First-principles data

scandium carbodiimide (Sc2(CN2)3) (R-3c, rhombohedral), S_N center; r2SCAN with HSE06 band edges; (-1/+1) CTL above the VBM 3.19 eV; (-1/+1) CTL below the CBM 1.48 eV; (-2/-1) CTL above the VBM 4.21 eV; (-2/-1) CTL below the CBM 0.46 eV; (-3/-2) CTL above the VBM 4.65 eV; (-3/-2) CTL below the CBM 0.02 eV
GaNiU (P-62m, hexagonal); r2SCAN; nearest-neighbour bond length d(Ni–Ga) 2.53 Å; nearest-neighbour bond length d(U–Ni) 2.82 Å
IrGaS (011) (Pmn2_1, orthorhombic), terminated by a half-occupied layer of Ga, with S beneath, from the bulk band edges; HSE06; E_vac − E_CBM 3.68 eV
Ti2SnO6 (P-31m), Cl on O's site; r2SCAN with HSE06 band edges; (0/+1) CTL above the VBM 3.47 eV; donor ionization energy (0/+1) 0.01 eV
BiTaO4 (Pnna), (010) surface, ending in half a plane of Bi over O; r2SCAN; E_surf 0.74 J m-2
Pt5Mn (001) (C2/m, monoclinic), terminated by 3 Pt, with MnPt2 beneath and, on the other side, MnPt2-terminated, with 3 Pt beneath; r2SCAN; surface energy averaged over both terminations 1.71 J m-2; isotropic part of the mean tensile surface stress 4.3 N/m
In2TeSe2 (I41md), Se vacancy; DD-RSH-CAM; (0/+2) CTL above the VBM 0.80 eV; (0/+2) CTL below the CBM 1.91 eV; acceptor ionization energy (-1/0) 2.29 eV; (-1/0) CTL below the CBM 0.42 eV; (-2/-1) CTL above the VBM 2.35 eV; (-2/-1) CTL below the CBM 0.36 eV
CdCu2GeSe3S (Cm, monoclinic), Ho_Cd center; HSE06 (remark: 4f levels left out); (0/+1) CTL above the VBM 1.01 eV; donor ionization energy (0/+1) 0.01 eV
GaLiSi2O6 clinopyroxene (C2/c, monoclinic), N_O center, site (0.11, 0.42, 0.14), multiplicity 8, Wyckoff letter f; r2SCAN with HSE06 band edges (remark: The perfect crystal gains by a distortion that a defect or a carrier set off in another calculation, so it is probably unstable at 0 K, and these numbers are for the undistorted form); ZPL position for electron capture by a center of charge 0 3.81 eV; relaxation energy E_rel (electron capture, initial charge 0) 1.61 eV; average phonon energy for electron capture in charge state 0 71 meV; classical electron capture barrier for charge state 0 0.75 eV; emission maximum assuming radiative electron capture by a center of charge 0 2.20 eV; PL band width W(300 K) for electron capture by the 0 state 0.85 eV
Zn4P6ON12 (I-43m, cubic), Pm_Zn center; r2SCAN with HSE06 band edges (remark: further charges may be stable); emission FWHM at room temperature for hole capture in charge state 0 0.69 eV
Pd2CaP2 (I4/mmm, tetragonal), dilute solid solution of tin; r2SCAN (remark: it replaces P; with a chemical potential of -0.46 eV for the replaced atom); enthalpy of solution from the pure element 0.57 eV
RuTaAs (F-43m, cubic); r2SCAN with HSE06 band edges; p-type limit of E_F − E_V -0.06 eV; n-type Fermi-level limit below the conduction band edge -0.13 eV
orthorhombic-I zirconia (Pbca, orthorhombic), Al_Zr center; r2SCAN with HSE06 band edges; PL band width W(300 K) for electron capture by the 0 state 0.61 eV
Bi2GeO5 (Cmc21), interstitial Ge, in the growth that favours it most; r2SCAN with HSE06 band edges (remark: further charges may be stable); ΔH_f (E_F = E_VBM + E_g/2) 1.92 eV
Ge2SeS (P21/m), neutral S vacancy, S-rich; r2SCAN+rVV10; ΔE_f without atomic relaxation 2.87 eV; ΔM_tot 0.0 μ_B
Y4GeO8 (Pnma, orthorhombic), V_Ge center; r2SCAN with HSE06 band edges; number of unpaired electrons in the +2 charge state 0.00; number of unpaired electrons in the +1 charge state 1; number of unpaired electrons in the 0 charge state 0.00; number of unpaired electrons in the -2 charge state 0.00; number of unpaired electrons in the -3 charge state 1; number of unpaired electrons in the -4 charge state 0.00
gallium nitride (GaN), interstitial Mo diffusion, wurtzite, 3+ charge state, unpaired electrons: 3; RPA+ on HSE06's orbitals (remark: If the spin changes on the way, to 1 unpaired electrons, the barrier in r2SCAN could be as low as 1.70 eV; If the spin changes on the way, to 1 unpaired electrons, the barrier in HSE06 could be as low as 1.93 eV; this method missed its lab check); migration energy within the (0 0 1) plane 2.14 eV
Sr2NiUO6 (P21/c), (001) surface, ending in half a plane of Sr2O2 over 2 O, from the bulk band edges; r2SCAN+U; ionization energy 3.77 eV
Cs2Ni(NO3)4 (P-1), (001) surface, ending in CsO over O; r2SCAN+U; sphere-integrated magnetisation of the outermost nickel atoms 1.68 μ_B
Al3O3N (R-3m, rhombohedral), C_N center; r2SCAN with HSE06 band edges; PL band width W(300 K) for electron capture by the 0 state 0.77 eV
2H-WS2 (P63/mmc), Cr on W's site; HSE06; acceptor ionization energy (-1/0) 0.77 eV; (-1/0) CTL below the CBM 0.82 eV
cadmium cyanamide (CdCN2) (R-3m, rhombohedral), Ag_Cd center; r2SCAN with HSE06 band edges (remark: further charges may be stable); acceptor ionization energy (-1/0) 1.34 eV; (-1/0) CTL below the CBM 2.29 eV
MoS0.233Te1.767 (P6_3/mmc, hexagonal), randomly substituted solid solution; r2SCAN+rVV10; mean first-shell distance R for Mo–S pairs 2.42 Å; mean first-shell distance R for Mo–Te pairs 2.72 Å
Ge0.619Si0.381O2 (P4_2/mnm, tetragonal), randomly substituted solid solution; r2SCAN; formation energy per atom -2.20 eV per atom